| Crystal | Case | Theory | Remark | Result |
|---|---|---|---|---|
| SiH3SiHSiH3 adsorbed on the Si-terminated (10-12) face of TaSi2 after preadsorption of 7.9 CH3O species per nm² | 1.53 nm² surface supercell | rev-vdW-DF2 | the surface itself rearranges; the layer rearranges into a lower form than its reference; the layer has a lower arrangement that the search missed; the search may have missed a lower arrangement of the layer; may include a further rebuilding of the surface | shortest bond from adsorbate Si to surface Si 2.33 Å; shortest adsorbate-to-substrate Si–Ta bond distance 2.54 Å; shortest adsorbate-to-substrate H–Ta bond distance 1.91 Å; longest Si–H bond in the adsorbed species 1.71 Å; maximum Si-Si bond length within the adsorbate 2.62 Å |
| atomic Si adsorbed on Si-terminated tetragonal WSi2(112) precovered with 12.1 O per nm² | 1.24 nm² surface supercell | rev-vdW-DF2 | the surface itself rearranges; the layer rearranges into a higher form than its reference, and a lower one may exist; may include a further rebuilding of the surface | shortest bond from adsorbate Si to surface Si 2.32 Å; shortest adsorbate-to-substrate Si–W bond distance 2.94 Å |